Simulation summary

Calculations on an O atom (bonded to 2 In, 1 Ga and 1 Zn; to 1 In, 1 Ga and 1 Zn without the defect; 2.35 Å from the defect) at interstitial H (charge -1; as H on metal; nearest metals Zn at 1.7 Å, Ga at 1.8 Å, Zn at 2.2 Å, Ga at 2.9 Å and Ga at 3.1 Å) in low-density amorphous InGaZnO4 (5.53 g/cm³) with r2SCAN (remark: such values missed their lab check; a learned potential made the glass; usually not the lowest form at this charge) yield a quadrupole coupling C_Q of ¹⁷O of 5.22 MHz and a field-gradient asymmetry η of 0.37.
Calculations on polar orthorhombic (Pca21) HfO2 with Al on 6.25% of the cation sites and compensating vacancies on 1.56% of the O sites ((111) film at 0% biaxial strain, one quasi-random Hf30Al2O63 cell, uniform polarization reversal with the polar and spacer layers swapping roles) with r2SCAN (remark: not checked against measurements) yield an energy of the reversed state relative to the start, with the dopants left in place of 21.3 meV per formula unit and a spontaneous polarization (half the charge switched along c) of 40.5 μC/cm².
Calculations on MoO2Cl2 adsorbed on a full inhibitor layer of butyl(dimethylamino)dimethylsilane (bound by SiMe2(nBu)(NMe2) + H* → SiC6H15* + C2H7N; 2.1 per nm²) on amorphous SiO2 with 4.1 OH per nm² (1.45 nm² cell, gas at 10 Pa) with transition-state theory on r2SCAN+rVV10 (remark: not checked against measurements; one patch of a glass that a learned potential made; the slab has a lower form; with estimated vibrations) yield a log10 of the equilibrium fractional coverage by the intact molecule, ignoring reactions (400 °C) of -9.4.
With RPBE, we obtain for Mo [Im-3m] (in biaxial tension in (110), equal strains in the plane, free along its normal) a mean in-plane true stress (at 10% biaxial strain) of 21.4 GPa, a mean in-plane true stress (at 11% biaxial strain) of 20.8 GPa and a mean in-plane true stress (at 12% biaxial strain) of 19.6 GPa.
With r2SCAN+rVV10 on rev-vdW-DF2 geometries, we obtain for an ordered monolayer of the phosphonic acid C8H19O3P (R-PO(OH)2 → RPO3H* + H*, R = octyl, H* on a surface anion) on bare (001) surface of the monoclinic polymorph of HfO2 (packing density 2.53 molecules/nm², 2 per supercell) (remark: this kind of calculation missed its lab check; such changes were mostly too negative; protons moved, so the layer isn't quite the equation's product; includes a rearrangement of the surface) a change in work function on coating (the step in the vacuum level, with no band bending) of -2.09 eV.
Calculations on interstitial Cr (Cr(i)) in diamond cubic elemental silicon [Fd-3m, no. 227] (charge +1, spin 5/2, about Td symmetry, nucleus: Si with 4 Si at 2.33 to 2.35 Å, 4.8 Å from the atom with the most spin, mean of 4 alike) with HSE06 yield a net spin on the atom (in its Voronoi cell) of 0.009 electrons, a net s spin on the atom (in its PAW sphere) of 0.002 electrons, a net p spin on the atom (in its PAW sphere) of -0.001 electrons and a net d spin on the atom (in its PAW sphere) of 0.002 electrons.
With rev-vdW-DF2, we obtain for cyclo[C(C)CHCHC(CC)CHCH]* → CHCHC(CC)CHCHCC* on Ru(0001) (remark: not checked against measurements) a reaction energy (each species adsorbed separately) of 0.60 eV.
Calculations on a gain peak (mostly the O-H stretch of weakly hydrogen-bonded OH bonded to three In; the lower in wavenumber of 2 such) in the infrared difference spectrum (after less before, reacting groups only, field normal to the surface, 20 cm-1 line width) of the step O-H* + HfCl4 → O-HfCl3* + HCl on hydroxylated bixbyite In2O3(111), with 3.4 bridging OH per nm² (1.8 nm² cell) with r2SCAN+rVV10 (remark: such values missed their lab check in r2SCAN+rVV10; the product may have lower forms) yield a harmonic wavenumber of 3561 cm-1.
Calculations on a Ga atom (neighbours O at 1.86, 1.87, 1.88, 1.94 and 2.35 Å; nearest metal Ga at 3.10 Å; 2.8 Å from the defect) at interstitial H (charge 0; as H on metal; nearest metals Ga at 2.0 Å, Ga at 2.7 Å, Ga at 2.8 Å, Ga at 3.0 Å and Ga at 3.1 Å) in amorphous In-Ga oxide (In:Ga = 1:2) with r2SCAN (remark: a learned potential made the glass; this form is never the stable one in HSE06) yield a net s spin on the atom (in its PAW sphere) of -0.001 electrons, a net p spin on the atom (in its PAW sphere) of -0.001 electrons and a net d spin on the atom (in its PAW sphere) of 0.000 electrons.
Calculations on interstitial N in β-Si3N4 [P63/m] (net spin 1 μB at charge -2 and 0 μB at charge -3, in a metastable form at charge -2) with DD-r2SCAN (remark: one charge is never the lowest (negative U); an unsure charge correction; such values missed their lab check) yield a vertical emission energy if radiative (electron capture at charge -2) of 3.25 eV, a vertical photoionization energy (electron release from charge -3) of 5.24 eV, a vertical emission energy if radiative (hole capture at charge -3) of 1.71 eV and a vertical photoionization energy (hole release from charge -2) of 3.70 eV.
With CCSD(T)//ωB97X-D3(BJ), we obtain for the formation of AlH(CH2)(CH3) and CH4 from AlH(CH3)2 and CH3 via gas-phase abstraction a reaction enthalpy at 298 K of -28.5 kJ/mol.
Calculations on electron-impact ion-pair formation from gas-phase Ga(SiH3)3 yielding Ga(SiH3)2⁺ and SiH3⁻ with PBE0-D3(BJ)//ωB97X-D3(BJ) (remark: not checked against measurements) yield a thermochemical threshold energy at 0 K of 7.68 eV.
Calculations on an isolated iridium adatom at a B step on Ir(111) with transition-state theory on PBEsol with r2SCAN+rVV10's prefactor (remark: the same calculation in r2SCAN+rVV10 missed its lab check on barriers) yield a rate per path of hopping along the step's foot (25 °C) of 5.1e-06 s⁻¹, a rate per path of hopping along the step's foot (100 °C) of 0.016 s⁻¹, a rate per path of hopping along the step's foot (250 °C) of 150 s⁻¹ and a rate per path of hopping along the step's foot (400 °C) of 24000 s⁻¹.
Calculations on a vacancy of La next to a vacancy of O in hexagonal La2O3 [P-3m1] (in its lowest form at each charge) with DD-r2SCAN (remark: the pair may not be bound; its two charges lie on unlike sites or axes; not checked against measurements) yield a transition level above valence band (-2/-3) of 5.61 eV, a pressure coefficient of the transition level's height above the valence band (-2/-3) of 56 meV/GPa and a pressure coefficient of the transition level's depth below the conduction band (-2/-3) of -53 meV/GPa.
Calculations on the aqueous cleavage of the In-O bond of [In(OH)3-OSi(OH)3]⁻ (a cluster model of a silicate of In) by acid hydrolysis with H3O⁺ (reactants plus 3 explicit H2O, etchant conc. 1 M, hydrolysis route) with PBE0-D3(BJ)/SMD//B3LYP-D4 (remark: this method missed its lab check; the change with temperature is unreliable; the metal has fewer neighbors than in many solids, so may react far more easily than its film; the metal may hold too few waters; ωB97M-V's barriers on metals are below measured ones; forms with a further bridge, which can be much lower, were left out) yield a log10 of the Eyring rate per bond in s⁻¹ (80 °C, 1 mol/L of etchant) of 7.8 and a log10 of the Eyring rate per bond in s⁻¹ (160 °C, 1 mol/L of etchant) of 8.6.
Calculations on substitutional Ga at the Σ5(310)[001] symmetric tilt grain boundary in fcc Ag (gallium at an areal density of one atom per 0.27 nm² of interface, tensile loading normal to the interface at 0 K, transverse lattice held constant, 40-site bicrystal with a minimum width of 4.1 Å and interfaces 13 Å apart, strain based on the impurity-free bicrystal's length) with r2SCAN yield a distance between the Ag-Ag neighbours that the load stretches most (at the highest stress) of 4.58 Å, a radius of the largest void, to the nearest nucleus (at the highest stress) of 2.5 Å and a largest lateral slip between neighbouring atoms (at the highest stress) of 0.2 Å.
Calculations on the O–O complex (O(i)–O(i)) in monoclinic hafnium zirconate (HfZrO4) [Pc, no. 7] (polar orthorhombic phase, Hf and Zr in alternate (001) planes, charge -1, spin 1/2, about C1 symmetry, nucleus: Zr with 9 O at 2.04 to 2.82 Å, 2.1 Å from the atom with the most spin) with r2SCAN on HSE06 geometries (remark: this charge is never the stable one) yield a quadrupole coupling eQVzz/h of ⁹¹Zr of 29.9 MHz and a net spin on the atom (in its Voronoi cell) of -0.014 electrons.
Calculations on the MoCl5·(CH3)2NNH2 adduct preceding gas-phase protolysis to Mo(CH3N(CH3)NH)Cl4 and HCl (multiplicity = 2) with PW6B95-D3(BJ)//ωB97X-D3(BJ) (remark: not checked against measurements) yield an enthalpy at 298 K relative to the separated reactants of -107.6 kJ/mol.
Calculations on N2O adsorbed on bare RuAl(110) (coverage 1.00 per nm², intact) with rev-vdW-DF2 (remark: at best metastable, as a reacted form is lower in r2SCAN+rVV10) yield a shortest bond from adsorbate N to surface Ru of 1.90 Å.
With HSE06, we obtain for a Ta substitutional (TaGe) in diamond-cubic germanium [Fd-3m, no. 227] (defect charge -1, spin magnetic moment 2 μ_B) (remark: from a small supercell, whose images affect the defect strongly) an on-site force constant of Ta (in any direction) of 15.6 eV/Å².
With r2SCAN, we obtain for ZrO2:Pb (Pca2₁, 3.12% cation-site substitution, 1.56% of O sites vacant for charge balance) (at zero stress, one Zr31PbO63 SQS realization, spatially uniform switching, roles of polar and spacer layers exchanged) (remark: not checked against measurements) a switching barrier of 47.1 meV per formula unit, an energy of the reversed state relative to the start, with the dopants left in place of 24.2 meV per formula unit and a spontaneous polarization (half the charge switched along c) of 47.1 μC/cm².